Crystal & Theory & Remark & Result \\
\hline
amorphous Si89Al11 oxide & r²SCAN+rVV10 & a learned potential made the glass; this method failed its lab check; its conductivities tend to be low & Allen-Feldman thermal conductivity (100 K) 0.462 W/(m K); Allen-Feldman thermal conductivity (150 K) 0.648 W/(m K); Allen-Feldman thermal conductivity (200 K) 0.779 W/(m K); Allen-Feldman thermal conductivity (250 K) 0.874 W/(m K); Allen-Feldman thermal conductivity (400 K) 1.04 W/(m K); Allen-Feldman thermal conductivity (500 K) 1.11 W/(m K) \\
amorphous W$_{0.55}$Mo$_{0.45}$ & r²SCAN & a learned potential made the glass; some cells are partly ordered & harmonic heat capacity (100 K) 0.117 J/(g K); harmonic heat capacity (150 K) 0.143 J/(g K); harmonic heat capacity (200 K) 0.155 J/(g K); harmonic heat capacity (250 K) 0.161 J/(g K); harmonic heat capacity (300 K) 0.164 J/(g K); harmonic heat capacity (400 K) 0.168 J/(g K) \\
amorphous Ge40Se38Te22 & r²SCAN+rVV10 & a learned potential made the glass & density 4.84 g/cm³ \\
amorphous Zn42Ge29W20Ga9 oxide & r²SCAN+rVV10 & a learned potential made the glass & mean Born charge (Ga) 3.22 e; mean Born charge (Ge) 3.55 e; mean Born charge (O) -1.89 e; mean Born charge (W) 5.06 e; mean Born charge (Zn) 2.28 e \\